Calculated properties

Within HSE06, a pair made of a substitutional nitrogen impurity at the oxygen site and a substitutional nitrogen impurity at the oxygen site in HfO2 (Pca21, No. 29) (charge +3, spin 1/2, on the O site with 3 Hf at a mean 2.10 Å and the O site with 4 Hf at a mean 2.18 Å, about C1 symmetry, nucleus: Hf with 5 O at 1.96 to 2.16 Å and 2 N at 2.24 to 2.40 Å, 2.4 Å from the atom with the most spin) (remark: the electron may be partly the host's own; the isotropic part lacks core polarization) is found to have a ¹⁷⁷Hf Fermi contact hyperfine interaction of -18.6 MHz and a ¹⁷⁷Hf dipolar HFC A_dip (A∥ = A_iso + 2A_dip) of 7.05 MHz.

Within ωB97X-D3(BJ), the gas-phase oxidative addition Rh(EtCp) + CH3CH2I → Rh(C2H5)(EtCp)I is found to have a q_Hirshfeld(Rh) in the product of 0.33 e.

Within r²SCAN+rVV10//rev-vdW-DF2, Rh(Me-amd)(CO)2 adsorbed on Rh(111) precovered with 7.6 CO per nm² (1.57 nm² cell, Me-amd: N,N'-dimethylacetamidinate) (remark: the same calculation in rev-vdW-DF2 missed its lab check on clean surfaces; a ligand is bound by another atom than usual; the slab's lower magnetic state isn't used) is found to have an adsorption energy penalty vs. the clean surface (positive = weaker binding) of 0.70 eV.

Within PBEsol ΔSCF on HSE06 geometries, a Si atom (bonded to 1 O at 1.67 Å, 2 Si at 2.36 to 2.37 Å and 1 Hf at 2.79 Å; 1.3 Å from the defect's centre; 0.4 Å into the Si from the interface) at an O vacancy (charge 0; 0.4 Å into the amorphous HfSiO4 from the interface) in a stack of HfSiO4 on (001) silicon (remark: atoms' shifts narrowly missed their lab check; one small model of the interface; the frozen core made Si's shifts 12% too large in test molecules) is found to have a Si 2p CLS vs. the average BE inside defect-free Si of 0.25 eV, an initial-state contribution to the Si 2p core-level shift relative to the mean line position inside the defect-free Si of -0.09 eV and a final-state shift ΔE_FS(Si 2p) from the mean line inside defect-free Si of 0.34 eV.

Within HSE06 on r²SCAN geometries, an In atom (bonded to 6 O; 2.74 Å from the defect) at interstitial H (charge +1; as a hydroxyl; nearest metals In at 2.6 Å, In at 2.7 Å, In at 2.7 Å, In at 2.9 Å and In at 2.9 Å) in In2O3 with an amorphous structure (remark: such values missed their lab check, which had only other elements; a learned potential made the glass) is found to have a ¹¹⁵In nuclear quadrupole coupling constant (C_Q) of -227 MHz.

The recoil ejection of Si from the surface of Cl-covered α-cristobalite SiO2(101) (4.9 Cl atoms/nm²) (kick along the outward normal to the Si atom, which has 4 Si-O bonds to the surface and lies 3.37 Å below the highest atom, 1.63 nm² cell at 0 K, one trajectory after a recoil of 28.59 eV, the departing fragment being the kicked atoms with any ligands that hung on them, less any that have broken away) was studied in r²SCAN molecular dynamics, where its normal-component kinetic energy of the leaving fragment at 3.95 fs equals 23.89 eV, its normal-component kinetic energy of the leaving fragment at 8.39 fs equals 18.36 eV, its normal-component kinetic energy of the leaving fragment at 13.17 fs equals 15.65 eV, its normal-component kinetic energy of the leaving fragment at 17.52 fs equals 12.44 eV, its normal-component kinetic energy of the leaving fragment at 23.6 fs equals 8.50 eV and its normal-component kinetic energy of the leaving fragment at 31.13 fs equals 5.58 eV.

Within harmonic transition-state theory on RPBE//rev-vdW-DF2, the dissociation of adsorbed CH3CH(CH3)OH into adsorbed CH3C(CH3)OH and H on Ir(111) at an EtCp precoverage of 1.9 nm⁻² (1.61 nm² cell) (remark: may be too fast, as any rise to the separated fragments isn't counted) is found to have a log10 k_fwd (s⁻¹) at 200 °C of 3.5, a log10 k_fwd (s⁻¹) at 300 °C of 5.1 and a log10 k_fwd (s⁻¹) at 400 °C of 6.3.

gaseous WCl5(NEt2) (name: pentachloro(diethylamido)tungsten) was studied in binary-encounter-Bethe (BEB) theory on G0W0 levels//ωB97X-D3(BJ) (remark: not checked against measurements), where its Maxwellian electron-impact ionization rate coefficient at T_e = 2 eV equals 8.1e-16 m³/s, its Maxwellian electron-impact ionization rate coefficient at T_e = 3 eV equals 7.2e-15 m³/s, its Maxwellian electron-impact ionization rate coefficient at T_e = 5 eV equals 4.9e-14 m³/s and its Maxwellian electron-impact ionization rate coefficient at T_e = 10 eV equals 2.6e-13 m³/s.

The reaction SiH2Br2(g) → SiH2Br* + Br* (dissociative adsorption; SiH2Br goes to the Ge rest atom and Br to the Ge adatom) at an adatom and the nearest rest atom (bare Ge and bare Ge) on clean Ge(111)-2x2, adatom model (1.66 nm² cell) was studied in r²SCAN+rVV10, where its d(Si–Ge) at the TS (bond formed) equals 2.76 Å, its d(Br–Ge) at the TS (bond formed) equals 2.95 Å, its transition-state interatomic distance of the Si–Br bond broken in the reaction equals 2.41 Å and its lower bound on the imaginary vibrational wavenumber of the transition state equals 84 cm-1.

Within r²SCAN+rVV10, SiMe3(NHSiMe3) adsorbed on bare Ti(0001) (coverage 0.84 per nm², intact) (remark: the slab's magnetism is unchecked; the slab's magnetism is probably much exaggerated; at best metastable, as a reacted form is lower in r2SCAN+rVV10; some Bader basins are ill defined) is found to have a net Bader charge of the adsorbate of -0.34 e.

Within optB88-vdW//rev-vdW-DF2, the reaction CH3F* → CH3* + F* on Si/Ti-terminated Ti5Si3(0001) (remark: the same calculation in rev-vdW-DF2 missed its lab check; the program warned about an electronic state) is found to have an activation energy from the adsorbed reactant of 0.42 eV and an energy of the activated complex relative to the reactant in the gas phase of -0.20 eV.

Within r2SCAN, a pair made of interstitial hydrogen and a substitutional calcium impurity at the zirconium site in monoclinic ZrO2 (charge -1) (remark: such values missed their lab check) is found to have an O 1s binding energy shift relative to defect-free bulk in the initial-state approximation (single atom 1.4 Å from the defect centre) of 0.60 eV, an O 1s binding energy shift relative to defect-free bulk in the initial-state approximation (single atom 1.7 Å from the defect centre) of -0.48 eV, an O 1s binding energy shift relative to defect-free bulk in the initial-state approximation (single atom 2.4 Å from the defect centre) of -0.54 eV, an O 1s binding energy shift relative to defect-free bulk in the initial-state approximation (single atom 2.6 Å from the defect centre) of -0.44 eV, an O 1s binding energy shift relative to defect-free bulk in the initial-state approximation (single atom 2.7 Å from the defect centre) of -0.54 eV and an O 1s binding energy shift relative to defect-free bulk in the initial-state approximation (single atom 3.1 Å from the defect centre) of -0.61 eV.

Within HSE06, Ge on Mg's site in MgO (Fm-3m) (net spin 0 μB at charge +2 and 1 μB at charge +1) (remark: one charge is never the lowest (negative U); such barriers missed their lab check, and real ones can be far lower) is found to have a hole capture barrier E_b (classical, CCD, initial charge state q = +1) of 0.93 eV.

Within PBEsol with a finer k-mesh on r²SCAN+rVV10 geometries, a shorted capacitor of tetragonal (P4mm) BaTiO3 (001) on SrO-ended SrRuO3(001) and under SrO-ended SrVO3(001) (17 cation planes thick, ending in TiO2, cubic perovskite SrRuO3 and cubic perovskite SrVO3 strained to fit the film, abrupt single-domain model, polarized away from the top interface, reached by spontaneous reversal from the opposite polarity) (remark: the same calculation in HSE06 missed its lab check; sensitive to spin; a band edge is near the Fermi level in r2SCAN+rVV10, so carriers may spill into the film) is found to have an electron barrier Φ_e at the interface with negative bound polarization charge of 0.43 eV, a φ_Bn at the interface where P points from the film into the electrode of 0.04 eV, a p-type Schottky barrier with polarisation pointing away from the interface of 1.39 eV and a p-type SBH (polarization into the interface) of 1.78 eV.

the reaction Ru(cyclo[CCHCHCHCH])* → Ru* + cyclo[CCHCHCHCH]* on Ru(10-15) was studied in harmonic transition-state theory on RPBE//rev-vdW-DF2 (remark: an adsorbate's ring lies on the surface, and has nearly left its metal), where its log10 k_fwd (s⁻¹) at 200 °C equals 4.6, its log10 k_fwd (s⁻¹) at 300 °C equals 6.0 and its log10 k_fwd (s⁻¹) at 400 °C equals 7.1.

Within r2SCAN, Mo diffusion along the coincidence interface of Rh(111) with O-terminated α-quartz SiO2(0001) (matched at 13:4 surface cells, rotated by 13.9°, SiO2 strained by -1.5% and -1.5%) (remark: this method missed its lab check; an idealized interface; metastable, as the host can rebuild around the defect; not relaxed in its magnetic state) is found to have an energy difference between the Mo interstitial or interstitialcy and the most stable state of Mo there of 0.90 eV.

An In atom (with a share of the trapped electrons; neighbours O at 2.09, 2.13, 2.16 and 2.63 Å; nearest metal Zn at 2.65 Å; 3.57 Å from the defect) at interstitial H (charge -1; as a hydroxyl; nearest metals Zn at 2.3 Å, Zn at 2.4 Å, Zn at 2.5 Å, Zn at 2.5 Å and Zn at 2.5 Å) in amorphous In-Zn oxide (In:Zn = 1:3) was studied in r²SCAN ΔSCF (remark: not checked against measurements; a learned potential made the glass; it may ionize in a larger cell; metals trap two of the electrons, and in HSE06 such forms are almost never as stable as charge +1; without the cell's charged background, about 0.2 eV higher per unit of positive charge), where its ΔE_B(In 3d) with respect to the pristine-film In average equals -0.87 eV.

diffusion of rhenium atoms through the body-centred cubic tungsten lattice was studied in r2SCAN (remark: this method missed its lab check), where its Q_d, including any defect formation equals 5.31 eV.

Within RPBE on r²SCAN geometries, the recoil ejection of H from the surface of H-modified Mo(110) (7.2 H nm⁻² added to the bare surface) (kick along the outward normal to the H atom, which has 3 H-Mo bonds to the surface and is outermost, 0.84 nm² cell at 0 K) (remark: the same calculation in r2SCAN missed its lab check on differences between elements' cohesive energies) is found to have a rigid dissociation energy for loss of neutral H (no atoms relaxed) of 2.95 eV.

the reaction RuCl4* + AlH2* → AlH2Cl* + RuCl3* on Al/Ru-terminated RuAl(110) was studied in RPBE//rev-vdW-DF2 (remark: this method puts whole depositions too far uphill), where its reaction energy with each species adsorbed separately equals -0.63 eV.

Within r²SCAN+rVV10, the ligand transfer F* + GeCl4 → Cl* + GeFCl3, which hands Cl to a top Sc atom (originally bonded to 5 F) on ScF3(100) at its fivefold site (1.62 nm² cell) is found to have a ΔZPE of activation from the adsorbed state of 0.00 eV, a zero-point contribution to the energy of the transition state above the separated reactants of 0.02 eV, a ZPE correction to E_ads before reaction of 0.03 eV and a zero-point contribution to the reaction energy with reactants and products both at infinite separation of 0.01 eV.

Within TASK on r²SCAN geometries, Sn-doped InP (F-43m, 6.1×10²⁰ cm⁻³, 3.12% of P sites substituted) (periodic array of neutral dopants, at the undoped r2SCAN+rVV10 lattice, no spin-orbit coupling) (remark: not checked against measurements; its carriers are neither clearly free nor bound; the valence band edge is ill-defined) is found to have a calculated mean position of the minority-spin Sn p level in the band gap with respect to the valence band top of 0.040 eV, a calculated E − E_V at the bottom of the minority-spin Sn p gap level of -0.15 eV, a calculated E_top of the minority-spin Sn p gap level − E_VBM of 0.25 eV, an occupancy of the minority-spin in-gap Sn p level of 92 % and a Sn site projection of the spin-minority Sn p-derived gap state of 27 %.

Sn_Ta substitutional defect in amorphous Ta4N (mean over sites) was studied in r2SCAN (remark: not checked against measurements; a learned potential made the glass; other atoms move most in some hops; some hops don't start from their lowest state; some hops differ from the host atom's; only 2 sites gave a value; sites were chosen for an easy hop of the host's atom), where its vacancy-hop activation energy relative to Ta self-diffusion (migration barrier difference minus binding energy) equals -0.32 eV.

A substitutional nickel impurity at the tin site in Zn2SnO4 (P4122, No. 91) was studied in HSE06, where its nearest-neighbor Ni-O distance (charge state -2) equals 2.05 Å and its off-center distance of the Ni dopant, charge state -2 equals 0.00 Å.